DFT results

At the r2SCAN level, a Ga atom (with a share of the trapped electrons; neighbours O at 1.88, 1.94, 1.96 and 2.03 Å; nearest metal Ga at 2.57 Å; 4.29 Å from the defect) at interstitial H (charge -1; as a hydroxyl; nearest metals Ga at 2.4 Å, In at 2.4 Å, Ga at 2.5 Å, Zn at 2.6 Å and Ga at 2.7 Å) in amorphous In-Ga-Zn-O (In:Ga:Zn = 1:4:1) (remark: not checked against measurements; a learned potential made the glass; metals trap two of the electrons, and in HSE06 such forms are almost never as stable as charge +1; without the cell's charged background, about 0.2 eV higher per unit of positive charge; with the core hole its sign may differ) shows an initial-state Ga 1s binding-energy shift (relative to its element's mean in the defect-free film) of 0.60 eV and an initial-state Ga 1s binding-energy shift (relative to the same atom without the defect) of 0.34 eV.